Calculated properties

Lu2CoCuO6 (R-3, #148), same cell size and shape as La2CoCuO6; r²SCAN; ⟨dNN⟩: 2.010 Å; average Lu-site bond length (9 nearest neighbors): 2.560 Å
ordered Si0.5Sn0.5 (I-4, #82); GFN1-xTB (tight binding); elastic modulus C44: 34.93 GPa; ν (Hill average): 0.331; empirical-model Hv: 3.803 GPa; longitudinal acoustic velocity (polycrystalline average): 4.681 km/s; polycrystalline shear wave velocity: 2.352 km/s; Debye temperature (elastic): 262.5 K
Ti5Pb3 (Cmmm); PBEsol (remark: doubtful: the average over energy may be far from the value at the Fermi level itself, and can even change the other way); DOS within ~0.2 eV of EF: 1.165 states/eV per atom
C10H7Sb3 (P-1, #2), at p = 3 GPa; rVV10; a-axis lattice constant: 7.251 Å; cell length b: 7.188 Å; c: 10.47 Å; crystallographic density Dx: 3.248 g/cm³; ⟨dNN⟩: 1.355 Å; shortest C nearest-neighbour distance: 1.086 Å